formula & symmetry & system & method & result \\
\hline
SnHfO$_{4}$ (110) & #109 & d$_{slab}$ = 7.3 Å & DFT (PBE) & CBM depth below vacuum 5.47 eV \\
BiSb3Se3Te3 & Cm & neutral Se interstitial, 30-atom cell, from the pure elements & PBE+D3(BJ) & ΔE$_{f}$ 1.45 eV \\
TaVCN & #8 & - & r2SCAN meta-GGA & near-Fermi-level density of states (DOS, window half-width ≈ 0.4 eV) 0.588 states/eV per atom; excess enthalpy over a mechanical mixture of Pmm2 TaVN$_{2}$ and Pmm2 TaVC$_{2}$ 7.583 meV per atom \\
Pb$_{2}$SnCd$_{2}$S$_{5}$ (11$\bar{2}$0) & #160 & d$_{slab}$ = 4.0 Å & DFT-LDA & CBM depth below vacuum 3.48 eV \\
scandium(III) oxide (0001) & #167 & d$_{slab}$ = 9.4 Å & DFT (PBE) & CBM depth below vacuum 3.88 eV \\
InBiSb$_{2}$Se$_{2}$Te$_{4}$ & #6 & - & PET-MAD-S 1.6+D3(BJ) (machine-learned potential) & enthalpy of formation -0.31 eV/atom \\
SrSnP (100) & #129 & d$_{slab}$ = 6.5 Å & DFT (PBEsol) & avg. NN distance r$_{NN}$ 2.620 Å; film thickness (nucleus to nucleus) 4.295 Å; shortest interatomic contact 2.417 Å \\
Sc2AlInN4 & Cmmm & - & optB88-vdW & K$_{0}$ 189 GPa \\